Computed values

Zn3S2Se in P3m1, pressure: 1.5 GPa by PBEsol → effective mass of electrons 0.15 mₑ
Al2BaB2O7 in R32, +1.5% isotropic strain within the (0001) plane by PBEsol → effective mass of electrons 0.53 mₑ
arsenopyrite FeAsS, shear strain of +6.75% between the [100] and [010] directions by rSCAN → effective mass of electrons 2.95 mₑ
BAl5N5P in P3m1, uniaxial [0001] strain of +0.8% by LDA (remark: doubtful) → effective mass of electrons 0.66 mₑ
In2Sc2YN5 in Immm, +2% biaxial strain in (100), no Poisson relaxation by PBEsol → effective mass of electrons 0.40 mₑ
Ti3HfO8 in Immm, +1.5% isotropic strain within the (001) plane by GFN1-xTB (tight binding) (remark: doubtful) → effective mass of electrons 1.40 mₑ
Al2GaScN4 in Pm, shear strain of +1.8% between the [001] and [010] directions by PBE → effective mass of electrons 0.31 mₑ
AlGaN2 in C2 by rSCAN → effective mass of electrons 0.26 mₑ
AgK5Se3 in P-62m by PBE → effective mass of electrons 0.27 mₑ
yavapaiite-type SnBaP2O8, uniaxial [001] strain of +2.4% by PBEsol → effective mass of electrons 0.65 mₑ
Ga2PAs in P3m1 by PBEsol → effective mass of electrons 0.16 mₑ
alpha-Ga4GeO8 by GLLB-SC → effective mass of electrons 0.31 mₑ
NbCo3Li2O8 in P63mc, uniaxial [11-20] strain of +2.4% by PBE (remark: doubtful) → effective mass of electrons 4.75 mₑ
SiGeP2O in P21, +1% isotropic strain within the (010) plane by PBEsol → effective mass of electrons 0.39 mₑ
BaCl2 in Pnma, -2.25% isotropic strain within the (100) plane by LDA → effective mass of electrons 0.66 mₑ
GeSiO4 in P2, uniaxial [001] strain of -0.5% by PBEsol → effective mass of electrons 0.51 mₑ
AlGa5In2N8 in Cm, +4.5% biaxial strain in (100), no Poisson relaxation by PBEsol → effective mass of electrons 0.10 mₑ
RbLiMgF4 in P4/mmm by PBE → effective mass of electrons 0.57 mₑ
Pb3CdTe4 in Imma by r2SCAN (remark: doubtful: the gap is so narrow that the bands may be inverted) → effective mass of electrons 0.16 mₑ
HfZr2O6 in Immm, at 16 GPa by RPBE → effective mass of electrons 0.77 mₑ
ZnMgO2 in Pmc21, uniaxial [100] strain of -1.6% by PBEsol → effective mass of electrons 0.27 mₑ
PbGeBr4 in C2/m by PBEsol (remark: doubtful) → effective mass of electrons 0.37 mₑ
defect chalcopyrite Ga2HgSe4, -2% isotropic strain within the (110) plane by PBE+D3(BJ) → effective mass of electrons 0.11 mₑ
HfS2, two-dimensional crystal by MS2 → effective mass of electrons 0.44 mₑ